First-principles data

(100)-(2×1) Si0.5Ge0.5 with a single H on each dimer atom, after trading 1.6 H per nm² for F, reaction H(surface) + HF(g) → F(surface) + H2(g), A = 1.23 nm² per surface cell | rev-vdW-DF2//r2SCAN+rVV10 (remark: r2SCAN+rVV10 missed its lab check on metals; one random arrangement of the alloy) | mean reaction energy (from zero up to this coverage) -1.00 eV | mean reaction energy (from 0.8 per nm² up to this coverage) -1.01 eV
Al3Sc, (111) face, L12 structure, unreconstructed | RPBE on rescaled PBEsol geometries (remark: not checked against measurements) | work function 4.20 eV
perovskite SrHfO3:Ca (4 Ca_Sr per 8 f.u.), single SQS, zero stress, space group Pm, pseudocubic axes a ≤ b ≤ c | DFT (PBEsol) (remark: not checked against measurements; the perovskite cell's tilts and polarity may come from its cation order; the cell is polar, so this may be a frozen ferroelectric's response; includes local shifts around the defects) | ionic polarization from formal charges 1.8 μC/cm²
clean TiN(100), Si atom (bonded to H and 3 N, and to N of the surface) of intact adsorbed SiH(NMe2)3, coverage 0.86 × 10¹⁴ cm⁻² | r2SCAN on r2SCAN+rVV10 geometries (remark: the hole is probably overscreened in this small cell) | Bader charge of Si (with the core hole, counting its charge) 2.50 e | adsorbate's gain of Bader electrons with the core hole (which overstates the charge transfer) 0.77